Calculated properties

CoNb/HfO₂ interface by r2SCAN meta-GGA (remark: a learned potential made the glass; this method failed a lab check: effective work function on HfO₂) -> effective work function 3.805 eV
crystalline Zr₃WC₄/Al₂O₃ interface, interfacial oxygen 2 nm⁻² by r2SCAN meta-GGA (remark: a learned potential made the glass; this method failed its lab check) -> effective work function 3.830 eV
crystalline HfNbN₂/HfO₂ interface by r2SCAN meta-GGA (remark: a learned potential made the glass; this method failed its lab check) -> effective work function 4.235 eV
crystalline Ru₃Os/Al₂O₃ interface by r2SCAN meta-GGA (remark: a learned potential made the glass; this method failed its lab check) -> effective work function 4.820 eV
crystalline CuW on amorphous ZrO2 with 2 O/nm² between them by r2SCAN meta-GGA (remark: a learned potential made the glass; this method failed its lab check) -> effective work function 4.061 eV
OsZr/Al₂O₃ interface by r2SCAN meta-GGA (remark: a learned potential made the glass; this method failed a lab check: effective work function on HfO₂) -> effective work function 3.587 eV
Sn₃Mo/Al₂O₃ interface by r2SCAN meta-GGA (remark: a learned potential made the glass; this method failed a lab check: effective work function on HfO₂) -> effective work function 4.250 eV
Sb₃Sc/HfO₂ interface by r2SCAN meta-GGA (remark: a learned potential made the glass; this method failed a lab check: effective work function on HfO₂) -> effective work function 3.724 eV
crystalline Hf3TaN4 on amorphous Al2O3 by r2SCAN meta-GGA (remark: a learned potential made the glass; this method failed its lab check) -> effective work function 4.776 eV
Ga3Co on amorphous ZrO2 by r2SCAN meta-GGA (remark: a learned potential made the glass; this method failed a lab check: effective work function on HfO₂) -> effective work function 3.971 eV
crystalline Hf₃WC₄/ZrO₂ interface by r2SCAN meta-GGA (remark: a learned potential made the glass; this method failed its lab check) -> effective work function 3.957 eV
crystalline W₃AlN₄/HfO₂ interface, interfacial oxygen 4.5 nm⁻² by r2SCAN meta-GGA (remark: a learned potential made the glass; this method failed its lab check) -> effective work function 4.525 eV
NbZn/ZrO₂ interface by r2SCAN meta-GGA (remark: a learned potential made the glass; this method failed a lab check: effective work function on HfO₂) -> effective work function 3.887 eV
Sb₃Ca/ZrO₂ interface by r2SCAN meta-GGA (remark: a learned potential made the glass; this method failed a lab check: effective work function on HfO₂) -> effective work function 3.820 eV
crystalline Mo3Tl on amorphous HfO2 with 7 O/nm² between them by r2SCAN meta-GGA (remark: a learned potential made the glass; this method failed its lab check) -> effective work function 4.736 eV
PbTc on amorphous ZrO2 by r2SCAN meta-GGA (remark: a learned potential made the glass; this method failed a lab check: effective work function on HfO₂) -> effective work function 4.070 eV
W₃Pt/SiO₂ interface by r2SCAN meta-GGA (remark: a learned potential made the glass) -> effective work function 4.302 eV, work function of the parted electrode 4.493 eV, unrelaxed work of separation 1.222 J/m²
largely disordered Ir₃Tl/ZrO₂ interface, interfacial oxygen 7 nm⁻² by r2SCAN meta-GGA (remark: a learned potential made the glass; this method failed its lab check) -> effective work function 5.236 eV
crystalline Ta₃AlN₄/Al₂O₃ interface by r2SCAN meta-GGA (remark: a learned potential made the glass; this method failed its lab check) -> effective work function 3.774 eV
crystalline Ir₃Hf/Al₂O₃ interface, interfacial oxygen 2 nm⁻² by r2SCAN meta-GGA (remark: a learned potential made the glass; this method failed its lab check) -> effective work function 5.114 eV
Os₃Ta/Al₂O₃ interface by r2SCAN meta-GGA (remark: a learned potential made the glass; this method failed a lab check: effective work function on HfO₂) -> effective work function 4.481 eV
crystalline TaZrC₂/Al₂O₃ interface by r2SCAN meta-GGA (remark: a learned potential made the glass; this method failed its lab check) -> effective work function 3.967 eV
crystalline Pd/ZrO₂ interface, interfacial oxygen 4.5 nm⁻² by r2SCAN meta-GGA (remark: a learned potential made the glass; this method failed its lab check) -> effective work function 5.873 eV
largely disordered Sr on amorphous HfO2 with 7 O/nm² between them by r2SCAN meta-GGA (remark: a learned potential made the glass; this method failed its lab check) -> effective work function 3.319 eV